Calculated properties

hybrid DFT (HSE06) run on orthorhombic FeGe4La2 [Amm2, orthorhombic] (remark: doubtful: it includes the strain energy of another functional's geometry) finished: enthalpy of formation = -0.60 eV/atom